DFT results

formula; symmetry; system; method; remark; result; experiment
Al3Rh2; P-3m1; -; r²SCAN; -; density of states within about 0.2 eV of the Fermi level 0.545 states/eV per atom; -
tetragonal Fe₂Ni₃Au; P4/mmm, no. 123; using the Fe₂Ni₃Cu cell parameters; GGA-PBEsol; -; "mean distance to the nearest neighbour 2.409 Å; mean distance from the Au site to its 12 nearest neighbours 2.585 Å"; -
hexagonal close-packed nickel; -; -; HSE12; -; theoretical band gap 0.00 eV; Ni (Fm-3m): band gap = 0 eV (a metal, no gap)
orthorhombic Sn₄O₂F₂IBr; Cmm2, no. 35; -; r²SCAN; -; volume 22.6 Å³ per atom; -
anti-NiAs-type niobium(III) nitride; -; -; GGA-PBEsol; without LO-TO splitting; top optical phonon 661 cm⁻¹; -
monoclinic Sc₄InYN₆; C2/m, no. 12; -; GGA-PBEsol; -; static permittivity 52.2; -
tetragonal Sr₃AsIBr₂; P4/mmm, no. 123; -; HSE06; -; elastic Debye temperature 213.7 K; -
tetragonal VMnGa; I4mm, no. 107; using the VMnAl cell parameters; r²SCAN; -; lowest optical phonon at the zone centre (negative if imaginary) 191.3 cm⁻¹; -